Calculations on a film, in (001) orientation, of Ge<sub>6</sub>Ir<sub>4</sub>La (≈9-Å-thick layer, indices in the ordered crystal's lattice basis) with r²SCAN yield a work function Φ of 4.81 eV.
Calculations on a P-on-S substitution (PS) (next to 1 Be and 3 Zn) in rhombohedral BeCdS<sub>4</sub>Zn<sub>2</sub> (R3m) (1 out of 16) with r²SCAN yield a substitution energy of 2.67 eV.
Calculations on orthorhombic In<sub>3</sub>PbRu<sub>2</sub> (Fmmm) with GAM (remark: doubtful: the cell and its end members may not have kept one structure) yield an excess enthalpy over a mechanical mixture of P4/mmm RuIn<sub>2</sub> and P4/mmm RuPb<sub>2</sub> of 23.45 meV/atom.
With r²SCAN, we obtain for a vanadium-on-Ti substitution (site 2 of 2) in monoclinic CSnTi<sub>3</sub> (C2/m) (1 out of 18) a length of lattice vector a of 8.376 Å, a b-axis lattice constant of 8.283 Å, a length of lattice vector c of 4.335 Å, a mean dopant-site bond length (CN = 2) of 2.049 Å and a volume change per atom of -0.688 %.
Calculations on a neutral Zr vacancy (VZr) (site 2 of 2) in hexagonal CaN<sub>4</sub>Zr<sub>3</sub> (P6<sub>3</sub>/mmc) (supercell of 48 atoms) with BEEF-vdW yield an average DOS within approximately ±0.4 eV of the Fermi level of 0.217 states/eV per atom.
With AM05, we obtain for a neutral Sc vacancy (VSc) (11-fold site) in tetragonal SbSc<sub>5</sub>Sn<sub>2</sub> (I4/mcm) (vs. pure elements, 32 atoms/cell) (remark: doubtful: it includes the strain energy of another functional's geometry) a defect formation energy of 1.72 eV.
With r²SCAN, we obtain for a Li-on-Ti substitution (LiTi) in A15 IrTi<sub>3</sub> (Pm-3n) (1 out of 24) a length of lattice vector a of 4.987 Å, a mean dopant-site bond length (CN = 14) of 2.895 Å and a volume change per atom of -0.545 %.
With LDA, we obtain for W2Mo2STe7 (Cm) a calculated energy gap of 0.54 eV.